| Compound | Case | Theory | Remark | ΔE_mix vs. isostructural 2D MoS2 and 2D WS2 [meV atom⁻¹] |
|---|---|---|---|---|
| Mo3WS8 | sheet | PBEsol | doubtful: the cell and its end members may not have kept one structure | -1.590 |